First-principles data

| crystal | symmetry | method | quadrupole coupling size (Hg) [MHz] | highest NQR line (Hg) [MHz] |
|---|---|---|---|---|
| monoclinic TlAgHgCl5 (thallium silver mercury chloride) | C2/c | r2SCAN+rVV10 | 210 | 105 |